1. surface reaction BH3* + I* ⟶ BH2* + HI* on the Mo(111) slab: RPBE//rev-vdW-DF2 (remark: not checked against measurements) reaction energy (each species adsorbed separately) 2.18 eV
2. CHC(CH)O(a) → CHCO(a) + CH(a) on the ruthenium (10-15) surface: optB88-vdW//rev-vdW-DF2 (remark: not checked against measurements) reaction energy (each species adsorbed separately) -0.44 eV
3. a-SiO2 with a surface OH coverage of 4.1 per nm², reaction AsH3 → AsH2* + H* (with the H going to the surface's O, opening one of the surface's Si-O bonds), in-plane cell area 1.45 nm²: rev-vdW-DF2//r2SCAN+rVV10 (remark: not checked against measurements; one patch of a glass that a learned potential made; the slab has a lower form) reaction energy (from the separated reactants to the adsorbed products) 0.67 eV
4. surface reaction CHCHO* + O* ⟶ CHCO* + OH* on the Rh(211) slab: rev-vdW-DF2 (remark: not checked against measurements) reaction energy (each species adsorbed separately) -0.74 eV